Crystal, System, Method, Remark, ΔH_298K for the reaction [eV]
the reaction Rh(CH2CHCH2)3(g) + 9 NH3(g) → Rh(s) + 9 HCN(g) + 33/2 H2(g), -, CCSD(T) with measured sublimation enthalpies, -, 14.01
reaction Ir(acac)3(g) + 21/2 O2(g) → Ir(s) + 9 CO2(g) + 6 CO(g) + 15/2 H2(g) + 3 H2O(g), acac: acetylacetonate, ωB97M-V with measured sublimation enthalpies, this method missed its lab check, -38.55
the reaction 2 RuH2(PF3)4(g) + 3 SiH4(g) → Ru2Si3(s) + 8 PF3(g) + 8 H2(g), -, ωB97M(2) with measured sublimation enthalpies and rev-vdW-DF2's formation energy of the solid, the same calculation in ωB97M-V missed its lab check, 1.57
reaction Ti(N(CH3)2)2Cl2(g) + 4 Al(CH3)2Cl(g) + 3/2 H2(g) → TiAl(s) + 3 Al(CH3)Cl2(g) + 2 CH3NCH2(g) + 5 CH4(g), -, ωB97M(2) with measured sublimation enthalpies and rev-vdW-DF2's formation energy of the solid, the same calculation in ωB97M-V missed its lab check, -0.12
reaction Ru(dmpd)2(g) + 3 H2(g) → Ru(s) + 7 C2H4(g), "dmpd: 2,4-dimethylpentadienyl", ωB97M-V with measured sublimation enthalpies, this method missed its lab check, 1.84
"reaction NbI5(g) + 9/2 SiH3CH3(g) → NbSi2(s) + 5/2 SiI2(g) + 27/4 H2(g) + 9/2 CH3(g), per NbI5 consumed", -, ωB97M(2) with measured sublimation enthalpies and rev-vdW-DF2's formation energy of the solid, the same calculation in ωB97M-V missed its lab check, 10.65
reaction Ni(CH2CHCH2)Cp(g) + 2/3 Si3H8(g) → NiSi2(s) + 4 C2H2(g) + 11/3 H2(g), -, ωB97M-V with measured sublimation enthalpies and rev-vdW-DF2's formation energy of the solid, this method missed its lab check, 5.16
reaction 11/2 [Al(N(CH3)2)3]2(g) + 2 TaF5(g) → Ta2Al(s) + 10 Al(N(CH3)2)2F(g) + 13 CH3NCH2(g) + 13/2 H2(g), -, ωB97M(2) with measured sublimation enthalpies and rev-vdW-DF2's formation energy of the solid, the same calculation in ωB97M-V missed its lab check, 25.56
reaction MoH2(EtCp)2(g) + 2 (CH3)2NNH2(g) → Mo(s) + 2 CH3NCH2(g) + 6 C2H4(g) + 2 HCN(g), -, ωB97M(2) with measured sublimation enthalpies, the same calculation in ωB97M-V missed its lab check, 4.99
reaction Ru(acac)3(g) + 15 SiHCl3(g) → RuSi(s) + 15/2 SiCl4(g) + 13/2 SiCl2(g) + 15/2 C2H2(g) + 7/2 H2(g) + 2 HCl(g) + 6 H2O(g), acac: acetylacetonate, ωB97M-V with measured sublimation enthalpies and rev-vdW-DF2's formation energy of the solid, this method missed its lab check, 24.66
TiI4(g) + 6 SiH2I2(g) → TiSi2(s) + 4 SiI4(g) + 6 H2(g), -, ωB97M(2) with measured sublimation enthalpies and rev-vdW-DF2's formation energy of the solid, the same calculation in ωB97M-V missed its lab check, -0.43
reaction TiBr4(g) + 7/2 [AlI3]2(g) + 13/2 H2(g) → Al3Ti(s) + 4 AlBrI2(g) + 13 HI(g), -, ωB97M(2) with measured sublimation enthalpies and rev-vdW-DF2's formation energy of the solid, the same calculation in ωB97M-V missed its lab check, 14.77
reaction 3 IrF6(g) + 19/6 Si3H8(g) → Ir3Si5(s) + 9/2 SiF4(g) + 38/3 H2(g), -, CCSD(T) with measured sublimation enthalpies and rev-vdW-DF2's formation energy of the solid, -, -55.44
reaction TaI5(g) + 2 SiHCl3(g) + 9/2 H2(g) → TaSi2(s) + 6 HCl(g) + 5 HI(g), -, ωB97M-V with measured sublimation enthalpies and rev-vdW-DF2's formation energy of the solid, this method missed its lab check, 5.46
reaction 7/2 [AlH(CH3)2]2(g) + 1/3 [CuCl]3(g) → CuAl2(s) + 4 Al(CH3)3(g) + Al(CH3)2Cl(g) + 7/2 H2(g), -, ωB97M(2) with measured sublimation enthalpies and rev-vdW-DF2's formation energy of the solid, the same calculation in ωB97M-V missed its lab check, 0.65
reaction 1/2 [NiCl2]2(g) + 1/3 SiH3CH3(g) → Ni(s) + 1/3 SiCl3CH3(g) + HCl(g), -, ωB97M(2) with measured sublimation enthalpies, the same calculation in ωB97M-V missed its lab check, -1.24
the reaction MoI4(g) + 3 SiH3N(CH3)2(g) → MoSi2(s) + SiI4(g) + 3 CH3NCH2(g) + 6 H2(g), -, CCSD(T) with measured sublimation enthalpies and rev-vdW-DF2's formation energy of the solid, -, -0.38
reaction TaCp(CO)4(g) + 3 Al(C2H5)3(g) → Al3Ta(s) + CpH(g) + 9 C2H4(g) + 4 CO(g) + 4 H2(g), -, ωB97M(2) with measured sublimation enthalpies and rev-vdW-DF2's formation energy of the solid, the same calculation in ωB97M-V missed its lab check, 9.28